DFT results

Compound; Space group; Functional; Result
Ti3Nb3HgIn; P4mm; DFT (r2SCAN); formation energy from the elements -0.12 eV/atom
L21 GaMnRu2; -; DFT (r2SCAN); "calculated density 10.25 g/cc; energy relative to the most stable decomposition products -73 meV per atom; cohesive energy Ec 5.00 eV/atom; total density of states (TDOS) at EF 0.43 per eV per atom"